Simulation summary

crystal; case; method; remark; result
unsupported 5-cation-layer (110) slab cleaved from ferroelectric o-HfO2 (Pca21); without surface passivation, polar axis along [001]; HSE06 on r2SCAN+rVV10 geometries; "this method missed its lab check; the k-mesh can miss a band edge"; "ionisation energy (from the bulk band edge, face with the higher vacuum level) 7.03 eV; ionisation energy (from the bulk band edge, face with the lower vacuum level) 6.93 eV"
antipolar Pbca ZrO2 (001) slab in vacuum (8 cation layers); Miller indices referred to a 10.1 × 5.3 × 5.1 Å cell, clean surface; r2SCAN+rVV10; "not checked against measurements; the k-mesh can miss a band edge"; "ionisation energy (mean of both faces) 6.99 eV; electron affinity (mean of both faces) 3.11 eV; calculated band gap (counting any surface states) 3.88 eV"
substrate-free Hf0.5Zr0.5O2 film 6 cation layers thick, cut parallel to the (001) plane of the monoclinic P21/c crystal; alternating planes of hafnium and zirconium, subjected to a biaxial strain of -3%, pristine surfaces; r2SCAN+rVV10; "not checked against measurements; the k-mesh can miss a band edge"; "ionisation energy (face with the higher vacuum level) 7.64 eV; ionisation energy (face with the lower vacuum level) 7.53 eV; electron affinity (face with the higher vacuum level) 3.63 eV; electron affinity (face with the lower vacuum level) 3.52 eV; calculated band gap (counting any surface states) 4.00 eV"